First-principles data

Ga2AlInAsBi3 in Cm; DFT-PBE (remark: doubtful); density of states N(E) averaged over approximately EF ± 0.2 eV 0.069 states/eV per atom
Zr3C2 in P63/mmc, #194; DFT-PBE; density of states N(E) averaged over approximately EF ± 0.2 eV 0.217 states/eV per atom
SnIn2Au3 in C2/m, #12; LAK; density of states N(E) averaged over approximately EF ± 0.2 eV 0.264 states/eV per atom
TaHfC2 in R-3m, #166; DFT-PBE; density of states N(E) averaged over approximately EF ± 0.2 eV 0.282 states/eV per atom; mean carrier speed at the Fermi energy 7.394 10⁵ m/s